Calculated properties

## Pb₃GaPO₇ (P6₃mc)
DFT-r2SCAN results
remark: doubtful: it includes the strain energy of another functional's geometry
ΔEf: -1.74 eV per atom